Simulation summary

| Compound | Space group | Functional | Result | lab value |
|---|---|---|---|---|
| Te₃S₉ | R3, rhombohedral | r2SCAN+rVV10 | theoretical density 3.29 g/cm3; energy relative to the most stable decomposition products 69 meV atom⁻¹; atomisation energy per atom 2.86 eV atom⁻¹ | - |
| Sr₂ZnO₂Br₂ | I4/mmm, tetragonal | r2SCAN+rVV10 | average volume per atom 20 Å³/atom | - |
| Co₃GeO₆ | R3, rhombohedral | DFT (r2SCAN) | theoretical density 6.11 g/cm3; energy relative to the most stable decomposition products 103 meV atom⁻¹; atomisation energy per atom 4.91 eV atom⁻¹ | - |
| LaCd₂ | P6/mmm, hexagonal | DFT (r2SCAN) | average volume per atom 27 Å³/atom | - |
| Na₂BaSe₂ | Cmc2₁, orthorhombic | r2SCAN+rVV10 | average volume per atom 28 Å³/atom | - |
| MnF₂ | Pnma, orthorhombic | r2SCAN+U | site magnetic moment (max.) 4.29 μB; magnetic polarization J 0.00 T; energy change from FM to the most stable non-FM ordering -12 meV per magnetic atom | MnF2 (rutile, P42/mnm): ordered moment = 5 μB (for Mn) |
| TmAgSn₂Te₄ | Cmmm, orthorhombic | DFT (r2SCAN) | average volume per atom 30 Å³/atom | - |
| Sr2CrReO6 | I4/m | DFT (r2SCAN) | theoretical density 7.11 g/cm3; energy relative to the most stable decomposition products -43 meV atom⁻¹; atomisation energy per atom 5.77 eV atom⁻¹; N(E_F) 0.26 per eV per atom | - |